First-principles data

Compound & Space group & Functional & Remark & Result \\
\hline
LiB$_2$C$_5$N & Amm2 & HSE06 hybrid DFT & - & calculated minimum direct band gap 0.72 eV \\
Ca$_2$Mg$_7$Al$_3$P$_9$ & P6$_3$ & r2SCAN meta-GGA & - & density ρ 2.28 g/cm3; formation energy with respect to competing phases 116 meV atom⁻¹; atomization energy per atom 3.57 eV per atom \\
Ru$_2$P$_2$S & Pnnm & r2SCAN+rVV10 & - & density ρ 6.23 g/cm3; formation energy with respect to competing phases 276 meV atom⁻¹; atomization energy per atom 5.17 eV per atom; total density of states (TDOS) at E$_F$ 0.38 per eV per atom \\
MnRu2 & Cmcm & r2SCAN meta-GGA & - & atomic volume 13.4 A^3/atom \\
BiSc$_2$AlTe$_5$ & Pm & r2SCAN+rVV10 & - & density ρ 5.69 g/cm3; formation energy with respect to competing phases 33 meV atom⁻¹; atomization energy per atom 3.98 eV per atom; total density of states (TDOS) at E$_F$ 0.08 per eV per atom \\
Li$_4$HgS$_3$ & P$\bar{4}$m2 & HSEsol & - & atomic volume 17.5 A^3/atom \\
CuHgFeS3 & C2 & HSE06 hybrid DFT & - & calculated minimum direct band gap 1.36 eV \\
SrAuSb & P$\bar{6}$m2 & r2SCAN+rVV10 & - & density ρ 7.99 g/cm3; formation energy with respect to competing phases 41 meV atom⁻¹; atomization energy per atom 3.81 eV per atom; total density of states (TDOS) at E$_F$ 0.23 per eV per atom \\
Cu$_3$In$_2$Sb$_4$ & P4/mmm & r2SCAN+rVV10 & - & density ρ 7.55 g/cm3; formation energy with respect to competing phases 219 meV atom⁻¹; atomization energy per atom 3.08 eV per atom; total density of states (TDOS) at E$_F$ 0.45 per eV per atom \\
NiTaO4 & I41md & r2SCAN+U & not an altermagnet & current spin polarization along the optimal direction 0.00 %; maximum altermagnetic spin splitting 0.00 eV; mean altermagnetic band splitting 0.000 eV \\
Y$_4$TiSb$_5$ & R$\bar{3}$m & r2SCAN+rVV10 & - & atomic volume 28.0 A^3/atom \\
1T-VSe2 & P-3m1 & r2SCAN+rVV10 & - & atomic volume 20.6 A^3/atom \\